Computed values

orthorhombic ordered CdS₀.₇₅Te₀.₂₅ in Pmm2 by DFT-PBEsol => formation energy -0.55 eV/atom